Calculated properties

Sr2CaRuO6 (Fm-3m) by r2SCAN -> total magnetic moment per atom 0.2 μB per atom
VCo9Al2 (P4/mmm) by r2SCAN -> total magnetic moment per atom 0.9 μB per atom
Ba2UNpO6 (C2/m) by r²SCAN+U -> total magnetic moment per atom 0.0 μB per atom
Ba2RhIrO6 (C2/m) by r2SCAN -> total magnetic moment per atom 0.0 μB per atom